cubic cobalt disilicide (CoSi2) (Fm-3m), free-standing 0.61 nm thick (111) film, 6 atomic layers, Si termination top and bottom, bulk-truncated d12(Si–Co) = 0.77 Å, ordered N adatoms (8.2 nm⁻²) on the top face only by PBEsol on rescaled r2SCAN geometries (remark: not checked against measurements) -> adsorption energy per N atom (against ½ N2, negative if bound, without zero-point energy) 1.11 eV
bare Si(100), with buckled dimers (p(2×2)), one impact of a neutral 50 eV Ar atom, incident at 75° from the normal, on a line that passes 0.90 Å from Si at the top and 1.96 Å from Si 0.7 Å below the top, slab at 0 K, at the moment of the greatest force on the projectile by PBEsol on r2SCAN geometries (remark: not checked against measurements; one trajectory, not a mean) -> potential energy (relative to the slab at rest and the projectile far away) 8.88 eV
SiHOC(CH3)(CHC(CH3)(O)) adsorbed on Co/Si-terminated CoSi(100) by RPBE//rev-vdW-DF2 (remark: the same calculation in rev-vdW-DF2 missed its lab check) -> formation energy (against CH4(g), H2O(g), SiH4(g) and H2(g)) 5.56 eV
beta-silicon nitride, oxygen interstitial defect, isotropic average, with 1e20 neutral defects per cm³ by r2SCAN + T-matrix and Boltzmann transport (remark: this method missed its lab check; this method makes the pure crystal's conductivity far too high) -> lattice thermal conductivity at 300 K (with only the defect's force-constant change, as if it had no mass) 161 W/(m K)
amorphous In-Ga-Zn oxide (In:Ga:Zn = 2:1:2), O vacancy (charge +1; the missing O was bonded to 2 In and 2 Zn; nearest metals Zn at 1.8 Å, Zn at 1.9 Å, In at 2.2 Å, In at 2.6 Å and Ga at 3.3 Å) by HSE06 on r2SCAN geometries (remark: not checked against measurements; a learned potential made the glass; it may ionize in a larger cell; this form is never the stable one in HSE06) -> standard deviation of the whole ESR pattern from In, Ga and H hyperfine splittings 32.0 mT, standard deviation of the whole ESR pattern from In, Ga and H hyperfine splittings (without the nucleus that adds most) 9.8 mT, participation ratio of the spin (as a share of a cell of about 160 atoms) 0.067
AlClI2 adsorbate on the Al/Ni-terminated NiAl(110) facet by RPBE//rev-vdW-DF2 (remark: the same calculation in rev-vdW-DF2 missed its lab check; a pose with a barely broken bond is lower; some starts fell apart, so it may be short-lived) -> adsorption energy (negative if bound) -0.80 eV, formation energy (against Al(s), HCl(g), HI(g) and H2(g)) -3.54 eV
amorphous SiO2 surface carrying 4.1 × 10¹⁴ OH/cm², band of the O-H stretch of hydrogen-bonded OH bonded to Si (one mode per cell) at the reacting site before the step O-H* + Si(nPr)(OMe)3 → O-Si(nPr)(OMe)2* + MeOH, simulation cell of 1.5 nm² by PBEsol (remark: not checked against measurements; one small patch, and a learned potential made the glass) -> infrared intensity (per cell, field normal to the surface) 12 km/mol
amorphous In-Ga-Zn oxide (In:Ga:Zn = 3:1:1), H atom (neighbours Zn at 1.63 Å (which has 3 O), Zn at 1.75 Å (3 O); nearest O at 2.43 and 2.50 Å) at interstitial H (charge -1; as H on metal; nearest metals Zn at 1.6 Å, Zn at 1.7 Å, In at 2.6 Å, In at 2.7 Å and In at 3.5 Å) by HSE06 on r2SCAN geometries (remark: such values missed their lab check, which had only other elements; a learned potential made the glass; usually not the lowest form at this charge; includes a lasting rearrangement of the glass) -> quadrupole coupling C_Q of ²H 0.050 MHz, field-gradient asymmetry η 0.82